Calculated properties

ZrSeTe in P-3m1, sheet, 1 layer | PBE+D3(BJ) | mean NN distance: 2.751 Å | thickness excluding van der Waals radii: 3.405 Å | unit cell dimension a: 3.820 Å
Co-Cu-Sn compound CoCuSn₂ in P-3m1, (11-20) facet, 7.9 Å film | DFT-LDA (remark: doubtful: it includes the strain energy of another functional's geometry) | surface energy: 1.42 J/m^2